Calculated properties

## In2Pt2CdMg (P-4m2), +1% biaxial strain in the (001) plane
DFT-PBEsol results
remark: doubtful
E_strained − E_unstrained: 1.582 meV per atom